Computed values

| Formula | Space group | Functional | Result |
|---|---|---|---|
| RaIn2F8 | C2/m | r2SCAN + SOC | r²SCAN energy gap with spin-orbit interaction 4.50 eV |
| V2Ir9Pt | No. 123 | r2SCAN | absorption cross section per unit volume of a small sphere in water from 400 to 700 nm 6.8 μm²/μm³; absorption cross section per unit volume of a small sphere in water from 700 to 1350 nm 2.2 μm²/μm³ |
| Cs3CeF7 | No. 8 | r2SCAN | mean Bader charge on cesium atoms 0.93 e; mean Bader charge on cerium atoms 2.63 e; mean Bader charge on fluorine atoms -0.77 e |
| Sr3Mg9Zn2 | No. 71 | r2SCAN | imaginary dielectric function ε_2 (interband only) at 3 eV 5.3; imaginary dielectric function ε_2 (interband only) at 5 eV 1.9 |
| Pd3GaSn | No. 11 | r2SCAN | absorption cross section per unit volume of a small sphere in water from 400 to 700 nm 21 μm²/μm³; absorption cross section per unit volume of a small sphere in water from 700 to 1350 nm 4.9 μm²/μm³ |
| YMn2Se4 | No. 63 | r2SCAN | Y 4d orbital occupancy per atom 1.8; Mn 3d orbital occupancy per atom 5.3; band center ε_3d − E_F of occupied Mn states -3.52 eV; Se 4p orbital occupancy per atom 4.8; band center ε_4p − E_F of occupied Se states -3.02 eV |
| Ag6Au5Ga | No. 71 | r2SCAN | density of electronic states at ε_F 0.27 per eV per atom |
| perovskite SrPdH3 | - | r2SCAN | imaginary dielectric function ε_2 (interband only) at 3 eV 3.1; imaginary dielectric function ε_2 (interband only) at 5 eV 2.4 |